Simulation summary

## Rb₂Pb(SeO₄)₂ in R3̄m
r2SCAN results
modulus of elasticity in shear: 19.9 GPa
E: 51.7 GPa
lateral contraction ratio ν: 0.30
density: 5.20 g/cm³
hydrostatic bulk modulus: 42.4 GPa
A^U: 0.19

## Y₇Ga₂Te₂ in Imm2
r2SCAN results
modulus of elasticity in shear: 34.2 GPa
E: 86.5 GPa
lateral contraction ratio ν: 0.26
density: 5.48 g/cm³
hydrostatic bulk modulus: 60.5 GPa
A^U: 0.39

## Sc5Bi3S in P63/mcm
r2SCAN results
modulus of elasticity in shear: 42.8 GPa
E: 108 GPa
lateral contraction ratio ν: 0.26
density: 7.24 g/cm³
hydrostatic bulk modulus: 74.2 GPa
A^U: 0.13

## ScAgInSn in Pmmm
r2SCAN results
modulus of elasticity in shear: 37.2 GPa
E: 96.1 GPa
lateral contraction ratio ν: 0.29
density: 7.57 g/cm³
hydrostatic bulk modulus: 76.9 GPa
A^U: 0.17

## InWO₄ in P2₁/c
r2SCAN+U results
modulus of elasticity in shear: 92.3 GPa
E: 241 GPa
lateral contraction ratio ν: 0.31
density: 8.29 g/cm³
hydrostatic bulk modulus: 205 GPa
A^U: 1.4

## VCrMnGa in F-43m
r2SCAN results
modulus of elasticity in shear: 104 GPa
E: 246 GPa
lateral contraction ratio ν: 0.19
density: 7.27 g/cm³
hydrostatic bulk modulus: 131 GPa
A^U: 0.37

## HfV2O6 in C2/m
r2SCAN+U results
modulus of elasticity in shear: 41.1 GPa
E: 105 GPa
lateral contraction ratio ν: 0.27
density: 5.10 g/cm³
hydrostatic bulk modulus: 50.7 GPa
A^U: 5.4

## YFeRu in Imma
r2SCAN results
modulus of elasticity in shear: 44.9 GPa
E: 121 GPa
lateral contraction ratio ν: 0.35
density: 7.87 g/cm³
hydrostatic bulk modulus: 130 GPa
A^U: 0.46